Within r2SCAN+D3(BJ)-ATM, the point defect Re_Zn in Ag2O4SiZn (space group Pc) (site fraction 1/4) (remark: doubtful: it includes the strain energy of another functional's geometry) is found to have a substitution energy of 3.68 eV.